Simulation summary

DFT-LDA predicts that CO2 (carbon dioxide) (P42/mnm) has a Hill shear modulus of 8.09 GPa, a VRH Young's modulus of 20.89 GPa, an elastic stiffness c11 of 19.45 GPa, an elastic stiffness c12 of 13.16 GPa and an elastic stiffness c13 of 15.50 GPa. Experiment gives CO2 (solid, Pa-3) a Young's modulus of 13.12 GPa (80 K).

GGA-PBEsol gives the silver zirconium selenide Ag3ZrSe4 (Pc) a calculated energy gap of 0.00 eV.